Simulation summary

Task: estimate the r²SCAN result for RhPtAs (P-62m).
Answer: atomic volume 15.3 Å³ per atom

Q: What does r2SCAN+rVV10 give for Ge3 Rh2 Te3 (Pca21)?
A: The crystal density is 7.44 g/cm3, the energy relative to competing phases is 57 meV atom⁻¹ and the cohesive energy (E_coh) is 4.29 eV per atom.

Q: What does r2SCAN+rVV10 give for Ge8 K1 Sb4 Te4 Zr8 (Cmmm)?
A: The atomic volume is 23.7 Å³ per atom.

Task: estimate the the study of doping limits (r2SCAN, against HSE06's band edges) result for Ba2 O6 Ti1 Zr1 (R-3m).
Answer: lowest Fermi level attainable by p-type doping, referenced to the VBM 1.19 eV and n-type Fermi-level pinning position below the conduction band edge -0.90 eV

Task: estimate the r2SCAN+rVV10 result for the (0001) surface of Li3CdAsSe (R-3m).
Answer: E_surf 0.42 J/m^2

Q: What does HSE06, as a correction to r2SCAN+rVV10 give for the (010) surface of Ba1 Cu2 S4 Ti1 (Ama2)?
A: The ionization energy (HSE06) is 4.87 eV and the EA (HSE06, most stable surface) is 2.50 eV.

Q: What does HSE06 give for tetragonal dimagnesium titanate?
A: The computed Eg (direct) is 5.24 eV.

Q: What does r²SCAN give for Zr9Pb2C8 (P-3m1)?
A: The Wulff-shape surface energy Σγ_hkl A_hkl/ΣA_hkl is 0.60 J/m^2, the relative area of the most exposed facet family in the Wulff construction is 83 %, the flatness of the crystal's equilibrium form is 9.08 and the elongation of the Wulff polyhedron is 1.

Q: What does r²SCAN give for the (101) surface of Cd1 Pt2 Ti1 (Pmmn)?
A: The E_surf is 1.67 J/m^2.

Q: What does HSE06 give for barium zinc oxide (P3121)?
A: The computed bandgap energy is 3.94 eV.

Task: estimate the r²SCAN result for the (001) surface of Ag2MgSiS4 (I-42m) (remark: on (001), nearest to Ag and S).
Answer: r2SCAN H2(g) dissociative chemisorption barrier 1.36 eV, adsorption energy ΔE_ads of H2 dissociated into neighboring fragments, calculated with r2SCAN 1.30 eV and r2SCAN saddle-point energy for H2 dissociation 1.36 eV

Task: estimate the the study of doping limits (r2SCAN+rVV10, against HSE06's band edges) result for Al2 Bi1 Te4 (P4/nnc).
Answer: lowest Fermi level attainable by p-type doping, referenced to the VBM 0.26 eV and n-type Fermi-level pinning position below the conduction band edge 0.33 eV